Relaxed structures from a DFT study of the aqueous cleavage of the Sn-O bond of Sn(OH)3-OSn(OH)3 (a cluster model of SnO2) by H2PO4⁻; 3 further explicit waters

They can include metastable forms and fragments. Learned potentials proposed many of the starting structures.

An intermediate (14 H, 14 O, 1 P and 2 Sn atoms, charge -1, singlet), relaxed in B3LYP-D4 in a continuum of water:
31
pbc="F F F"
O 1.199 0.676 1.401
Sn 1.104 1.559 -0.474
O 2.344 -0.185 -1.148
O -0.372 2.802 0.272
O -0.441 0.153 -0.919
Sn -0.869 -1.859 -0.378
O 0.65 -1.807 1.265
O -1.256 -3.762 0.179
O 0.772 -2.2 -1.589
O -3.505 0.179 2.802
P -2.32 0.264 1.907
O -2.086 -1.043 1.118
O -2.476 1.463 0.885
O -1.027 0.591 2.764
O 2.782 2.607 -0.039
O -2.34 -1.959 -1.763
O 1.052 2.248 -2.388
H 1.425 -2.349 1.041
H 1.787 -1.018 -1.363
H -0.611 3.485 -0.374
H -0.16 0.675 2.251
H 1.173 -3.065 -1.41
H 2.855 0.021 -1.947
H 0.992 -0.854 1.384
H -1.637 2.02 0.669
H -0.857 -3.962 1.04
H 3.047 3.153 -0.795
H -1.278 0.635 -1.025
H -2.295 -1.21 -2.376
H 0.373 1.78 -2.899
H 1.973 0.965 1.909

The products' complex (14 H, 14 O, 1 P and 2 Sn atoms, charge -1, singlet), relaxed in B3LYP-D4 in a continuum of water:
31
pbc="F F F"
O 1.962 -1.464 -1.37
Sn 0.629 -0.206 -2.317
O -0.379 1.797 2.568
O 1.354 1.507 -1.612
O -0.702 -1.699 -2.2
Sn 0.443 -0.005 1.946
O 1.946 1.003 1.007
O 1.459 -0.513 3.632
O -1.186 -1.129 2.557
O -2.274 2.044 0.886
P -2.176 0.687 0.084
O -2.985 -0.408 0.886
O -2.761 0.859 -1.28
O -0.688 0.25 0.106
O 1.324 -0.273 -4.203
O 1.083 -1.869 0.974
O -1.015 1.064 -3.172
H 2.837 -1.048 -1.298
H -0.686 1.743 3.486
H 1.58 1.375 -0.654
H -1.57 2.067 1.641
H 2.27 0.014 3.708
H -1.4 -0.947 3.486
H -2.391 -0.782 1.636
H 2.753 0.466 0.979
H 2.118 -0.828 -4.257
H -1.371 0.703 -4.001
H -1.612 -1.366 -2.245
H 1.731 -2.36 1.505
H -1.78 1.059 -2.508
H 1.49 -1.74 0.031

The reactants' complex (14 H, 14 O, 1 P and 2 Sn atoms, charge -1, singlet), relaxed in B3LYP-D4 in a continuum of water:
31
pbc="F F F"
O 2.744 2.341 0.325
Sn 1.152 1.11 0.184
O 2.303 -0.131 -1.238
O 0.07 1.937 1.711
O -0.28 -0.373 0.021
Sn -0.31 -2.482 -0.213
O -0.223 -4.507 -0.315
O 0.791 -2.471 1.487
O 0.811 -2.123 -1.867
O -4.507 2.219 -0.117
P -3.065 1.843 -0.032
O -2.395 2.655 1.173
O -2.736 0.369 0.149
O -2.334 2.376 -1.353
O 2.142 -0.286 1.59
O -2.301 -2.404 -0.307
O 0.267 2.095 -1.37
H 3.533 1.864 0.626
H 1.781 -0.94 -1.583
H 0.544 2.69 2.098
H -1.328 2.255 -1.356
H 2.167 0.056 2.499
H 2.599 0.372 -2.015
H -0.899 -4.855 -0.919
H 1.218 -2.936 -2.209
H 1.197 -3.332 1.675
H 1.668 -1.191 1.628
H -1.226 -0.008 0.091
H -2.624 -1.482 -0.216
H 0.683 2.957 -1.528
H -1.443 2.38 1.381

An intermediate (14 H, 14 O, 1 P and 2 Sn atoms, charge -1, singlet), relaxed in B3LYP-D4 in a continuum of water:
31
pbc="F F F"
O -0.063 -2.427 -1.753
Sn 0.192 -0.472 -2.203
O -1.445 0.617 -2.512
O 1.986 0.399 -1.865
O 0.027 -0.292 -0.098
Sn -0.922 0.993 1.224
O -2.517 0.966 -0.006
O -1.841 1.911 2.756
O -1.268 -0.922 2.2
O 1.997 3.652 1.898
P 1.463 2.475 1.161
O 2.561 2.004 0.117
O 0.108 2.678 0.392
O 1.06 1.249 2.073
O 0.652 -0.717 -4.169
O 2.094 -1.21 1.395
O -1.431 -2.932 0.56
H -0.057 -2.996 -2.538
H -1.915 0.795 -1.66
H 2.468 0.592 -2.684
H -3.12 1.705 0.174
H -1.187 2.296 3.361
H -2.007 -0.95 2.831
H 1.973 -0.325 1.808
H 2.276 1.37 -0.619
H -0.135 -0.956 -4.684
H -0.963 -2.759 -0.299
H 2.936 -1.151 0.919
H 0.788 -0.748 0.347
H -1.363 -1.713 1.558
H -2.347 -3.133 0.316

An intermediate (14 H, 14 O, 1 P and 2 Sn atoms, charge -1, singlet), relaxed in B3LYP-D4 in a continuum of water:
31
pbc="F F F"
O 2.196 -0.813 -0.921
Sn 0.425 -0.499 -1.898
O -1.555 0.339 -2.372
O 0.742 1.634 -1.424
O -0.458 -0.811 -0.01
Sn -1.344 0.469 1.447
O -2.444 1.151 -0.143
O -2.136 1.714 2.83
O -2.463 -1.057 2.135
O 1.932 2.049 3.145
P 1.359 1.151 2.107
O 2.549 0.532 1.269
O 0.346 1.838 1.105
O 0.438 -0.001 2.644
O 1.138 0.053 -3.704
O 0.848 -2.537 1.645
O -0.086 -2.357 -2.51
H 2.955 -0.619 -1.493
H -1.993 0.71 -1.509
H 0.163 2.25 -1.902
H -2.695 2.084 -0.054
H -1.622 2.536 2.876
H -2.306 -1.86 1.614
H 0.886 -1.725 2.199
H 0.627 1.827 -0.435
H 1.072 -0.685 -4.33
H 0.028 -1.536 0.466
H 2.342 0 0.423
H 1.76 -2.677 1.345
H -0.537 -2.842 -1.801
H -2.167 -0.32 -2.742
